Computed values

Sr2LaAgTe4 (P2/m) by r²SCAN+rVV10 => hole effective mass along [010] 0.28 mₑ, [101] hole mass 0.73 mₑ, [10−1] hole mass 6.3 mₑ
NaErO2 (R-3m) by DFT (r2SCAN) => m_h* (ab plane) 2.3 mₑ, hole mass parallel to the c-axis 4.3 mₑ
Mg(IO3)2 (P21) by DFT (r2SCAN) => hole effective mass at 7° from [101] 4.7 mₑ, hole effective mass along [010] 5.2 mₑ, hole effective mass at 23° from [10−1] 8.2 mₑ
YAu3F12 (R-3c) by DFT (r2SCAN) => m_h* (ab plane) 16 mₑ, hole mass parallel to the c-axis 8.0 mₑ
Ba2BiScS5 (Cmc21) by r²SCAN+rVV10 => hole mass parallel to the c-axis 0.35 mₑ, hole effective mass along the a axis 0.87 mₑ, hole effective mass along [010] 20 mₑ
CrVCl4 (C2/c) by r²SCAN+U => hole effective mass at 3° from the c* axis 3.3 mₑ, hole effective mass along [010] 4.2 mₑ, effective mass of holes at 3° to the a-axis 43 mₑ
Ba3Mn3N5 (P-1) by DFT (r2SCAN) => hole effective mass m_h* at 4° from [001] 1.2 mₑ, hole effective mass at 15° from the normal to the ac plane 8.7 mₑ, effective mass of holes at 22° to the a-axis 22 mₑ
Li2NiCoF6 (R3) by r²SCAN+U => m_h* (ab plane) 16 mₑ, hole mass parallel to the c-axis 14 mₑ